First-principles data

At the r2SCAN level, Mg2CdZnSe4 [I-42m, tetragonal] shows a density of 4.35 g/cm³, an energy above competing phases of 9 meV/atom and a cohesive energy of 3.14 eV/atom.

According to r2SCAN, Ti2Ta2C3 [R-3m, rhombohedral] has a density of 9.98 g/cm³, an energy above competing phases of 6 meV/atom, a cohesive energy of 7.74 eV/atom and a states at Fermi level of 0.19 per eV per atom.

According to r2SCAN, Sr3Ni6Si2P4 [Immm, orthorhombic] has a density of 5.31 g/cm³, an energy above competing phases of 63 meV/atom, a cohesive energy of 4.53 eV/atom and a states at Fermi level of 0.55 per eV per atom.

At the r2SCAN+U level, Ti2VO4 [C2/m, monoclinic] shows a density of 4.47 g/cm³ and an energy above competing phases of 37 meV/atom.

At the r2SCAN level, ordered Sc0.5In0.5N [Pmc2_1, orthorhombic] shows a density of 5.22 g/cm³, an energy above competing phases of 149 meV/atom and a cohesive energy of 4.99 eV/atom.

According to rev-vdW-DF2, La4Ge2I3 [P-3m1, trigonal] has a density of 5.70 g/cm³, an energy above competing phases of 7 meV/atom and a states at Fermi level of 0.37 per eV per atom.

At the r2SCAN level, beta-CdP2 shows a density of 4.13 g/cm³, an energy above competing phases of -46 meV/atom and a cohesive energy of 2.82 eV/atom. Measurements on CdP2 (tetragonal) find a density of 4.19 g/cm³.

At the r2SCAN level, Ti5FeCo6 [Immm, orthorhombic] shows a density of 6.90 g/cm³, an energy above competing phases of 14 meV/atom, a cohesive energy of 5.07 eV/atom and a states at Fermi level of 0.49 per eV per atom.